1. Al2SSe2 in Cm: r²SCAN0 theoretical bandgap 3.0 eV
2. CaO2 (calcium dioxide) in Cmcm, +1.5% biaxial strain in the (001) plane: HSEsol theoretical bandgap 4.3 eV
3. Ag-La-Pt-Ga compound Ag2LaPtGa in I4mm: AM05 theoretical bandgap 0.0 eV
4. Sc5Ga3N8 (scandium gallium nitride) in Immm: DD-r²SCANH theoretical bandgap 1.8 eV
5. GaInPSb in Pmm2: MGGAC theoretical bandgap 0.9 eV
6. Ag2Rb2SeTe in P-6m2, -3% biaxial strain in the (10-10) plane: LDA theoretical bandgap 0.0 eV
7. CMo2N3Nb2 in P3m1: HSE06 theoretical bandgap 0.0 eV
8. RuO4 (ruthenium tetraoxide) in I-42m, at 6 GPa: DSH theoretical bandgap 4.6 eV